DFT results

Formula	Space group	System	Theory	Remark	Result
La2Nb2O5S2	I4/mmm	neutral interstitial B atom, 33-atom cell	DFT (r2SCAN)	-	density of states within about 0.4 eV of the Fermi level 0.098 states/eV per atom
KCO2H	Cmcm	-	SevenNet-l3i5 (machine-learned potential)	-	volume 15 Å³/atom
Ni3B	P1	Fe substituting for Ni (next to 3 B and 10 Ni), 1 in 24	hybrid DFT (HSE06)	-	density of states within about 0.4 eV of the Fermi level 0.314 states/eV per atom; spin polarisation near the Fermi level -11.84 %; net spin moment of the cell 11.39 μB; largest spin moment on one atom 3.228 μB
titanium trisulphide	-	neutral Ti antisite on the S site (4-fold site) in a sheet, 32-atom cell	HSE12s	-	computed widest gap near the Fermi level 0.804 eV; computed gap between filled and empty levels 0.804 eV; net spin moment of the cell 2 μB; largest spin moment on one atom 0.789 μB
Ba3Fe3Si2TaO14	P321	neutral Ta antisite on the Fe site, 46-atom cell, from the pure elements	DFT (PBEsol)	not the ground state	formation energy -4.8 eV
Pb3Zr2TiO9	P3m1	neutral Pb monovacancy (site 1 of 3), 30-atom cell	DFT (r2SCAN)	-	mean outward shift of the defect site's first shell of neighbours 0.172 Å; largest shift of a host atom 0.173 Å
NbSn2	I4/mcm	(101) slab, 8.6 Å film	r²SCAN+rVV10	-	density of states within about 0.2 eV of the Fermi level 0.516 states/eV per atom
rhombohedral indium(II) selenide	-	substitutional Ta impurity at the Se site (site 2 of 2), 1 in 14	LC-ωPBE	-	net spin moment of the cell 1 μB; largest spin moment on one atom 0.698 μB